{"compound": "Pt2In3", "space_group": "P-3m1", "system": "Tl substituting for In (11-fold site), 1 in 18", "method": "MS-PBEl", "remark": "doubtful: it includes the strain energy of another functional's geometry", "energy of substitution [eV]": 0.95}
{"compound": "Ba3 Ca1 O12 Ru4", "space_group": "Amm2, orthorhombic", "method": "SevenNet-0 (machine-learned potential)", "G_Hill [GPa]": 48.27, "modulus of elasticity (Hill average) [GPa]": 130.3, "maximum zone-centre phonon frequency ω_max of the modelled cell [cm-1]": 518.5, "CaRuO₃–BaRuO₃ mixing energy (Pnma endmembers as reference) [meV/atom]": 27.81, "Hill-averaged Poisson ratio": 0.349, "longitudinal sound speed in the polycrystalline material [km s⁻¹]": 5.608}
{"compound": "Al4 Co5 Fe1(110) slab", "space_group": "P4/mmm, tetragonal", "system": "4.0 Å film", "method": "PBEsol+DMFT", "largest local d moment surviving at long times in the paramagnet [Bohr magnetons]": 2.423, "maximum short-time (τ = 0) d-shell moment [Bohr magnetons]": 2.684}
{"compound": "Cu1 Hg1 In1 Te3", "space_group": "Cm, monoclinic", "system": "neutral point defect Cuᵢ, 36-atom cell, from the pure elements", "method": "PET-OMAD-S (machine-learned potential)", "formation energy [eV]": 0.86}
{"compound": "Co1 Hf1 Ir1 Sc1(110) slab", "space_group": "F4̄3m, cubic", "system": "4.5 Å film", "method": "r2SCAN", "magnetic moment [μ_B/atom]": 0.10}
{"compound": "Rh", "space_group": "Fm3̄m, cubic", "system": "point defect Pb_{Rh}, 1 in 27", "method": "r2SCAN", "electronic DOS in a window of about ±0.4 eV centered on the Fermi energy [states/eV per atom]": 1.407}
{"compound": "Au4 Bi2 Ge1", "space_group": "P2₁/m, monoclinic", "method": "vdW-DF3-opt1", "electronic DOS in a window of about ±0.4 eV centered on the Fermi energy [states/eV per atom]": 0.404}
{"compound": "Si2 Ti2 V1", "space_group": "P4/mbm, tetragonal", "method": "LAK", "electronic DOS in a window of about ±0.4 eV centered on the Fermi energy [states/eV per atom]": 0.533}
{"compound": "Hf3 Ni1 Sb2 Zr3", "space_group": "P31m, trigonal", "system": "neutral point defect Zr_{Hf}, 27-atom cell, from the pure elements", "method": "MACE-MPA-0 (machine-learned potential)", "formation energy [eV]": -0.06}
{"compound": "Ag7 In6", "space_group": "R3̄m, rhombohedral", "method": "MACE-MPA-0 (machine-learned potential)", "ΔHf [eV per atom]": -0.01}
{"compound": "P1 S1 Y1 Zn1", "space_group": "R3̄m, rhombohedral", "system": "2D slab, 2 layers", "method": "HSE06+D3", "ionization potential (IP) [eV]": 6.72}
{"compound": "Pd2 Si1 Y2", "space_group": "C2/m, monoclinic", "method": "HSE06", "theoretical VBM–CBM gap [eV]": 0.00}